Simulation summary

| formula | space group | theory | shear modulus [GPa] | Young's modulus [GPa] |
|---|---|---|---|---|
| ordered GeSe<sub>0.75</sub>S<sub>0.25</sub> | #6 | r2SCAN+D4 | 20 | 48 |